Computed values

PBEsol predicts that SrPdF₆ (strontium palladium fluoride) (R3̄m) has a c33 of 144.6 GPa, a c44 of 28.93 GPa, a Hill-averaged Poisson ratio of 0.353, a longitudinal acoustic velocity (polycrystalline average) of 4.160 km s⁻¹, an isotropic aggregate V_S of 1.983 km s⁻¹ and a Debye temperature Θ_D from the average sound velocity of 282.1 K.
r2SCAN predicts that a (110) slab of Cs₂TlMnCl₆ (cesium thallium manganese chloride) (Fm3̄m) (14.9 Å thin film) has a surface energy σ of 0.18 J m-2.
r2SCAN+D3(BJ) predicts that Ge_Si (site 2 of 3) in ZnSi₃O₇ (Cc) (1 in every 12 substituted) has a theoretical largest energy gap near the Fermi level of 4.661 eV and a theoretical HOMO-LUMO gap of 4.661 eV.
MVS predicts that As_Ir in intermetallic VIr₃ (Pm3̄m) (8.33% As substitution) has an electronic density of states near the Fermi level (within about 0.4 eV) of 0.640 states/eV per atom, a spin polarisation of the electronic states near the Fermi level of 50.21 %, a total spin magnetic moment of the cell of 2.169 Bohr magnetons and a maximum local spin moment of 0.930 Bohr magnetons.
EAM (force field) predicts that intermetallic CoCu₅Al (I4mm) has a V/N of 12.5 A^3/atom.
HSE06 predicts that Sc₄ZnS₂ (scandium zinc sulfide) (P2₁/m) has an electronic density of states near the Fermi level (within about 0.4 eV) of 0.484 states/eV per atom.
HSEsol gives intermetallic MgZn₂Al₂ (I4/mmm) an electronic density of states near the Fermi level (within about 0.2 eV) of 0.226 states/eV per atom.
BLYP gives Ba₂NiSbO₆ (Fm3̄m) an electronic density of states near the Fermi level (within about 0.4 eV) of 0.384 states/eV per atom.
r2SCAN predicts that Zn_Al in intermetallic Zr₂AgAl (P4/mmm) (1 in every 8 substituted) has a cell length a of 3.060 Å, a unit-cell edge length c of 8.252 Å, a ⟨d⟩ from the doped site to its 12 NNs of 2.984 Å and a volume change per atom of -0.197 %.
r2SCAN gives Mg_Ga (next to 1 As and 3 P) in In₄Ga₂P₃As₃ (Pm) (1 in every 4 substituted) a substitutional energy of 0.04 eV.
PBEsol gives Cl substituting for O (next to 2 Ir and 1 Ru) in RuIrO4 (Cmmm) (1 in 16) a substitutional energy of 2.82 eV.
MACE-MPA-0 (machine-learned potential) gives Cu₂ZnIn₂SeS₄ (Cm) a modulus of rigidity (Hill average) of 23.37 GPa, an isotropic Young's modulus in the Voigt–Reuss–Hill (VRH) scheme of 62.20 GPa, a highest Γ-point phonon frequency of the simulation cell of 314.5 cm^-1, a mixing energy relative to Cu₂ZnIn₂Se₅ and Cu₂ZnIn₂S₅ in the Cm structure of 5.558 meV per atom, a Hill-averaged Poisson ratio of 0.331 and a longitudinal acoustic velocity (polycrystalline average) of 4.440 km s⁻¹.